First-principles data

Q: What does ωB97M-V with measured sublimation enthalpies give for the reaction Mo(N(CH3)2)4(g) + 4 HI(g) → Mo(s) + 2 CH3NCH2(g) + 4 CH3I(g) + 2 NH3(g) (remark: this method missed its lab check)?
A: The reaction enthalpy at 298 K is -1.25 eV.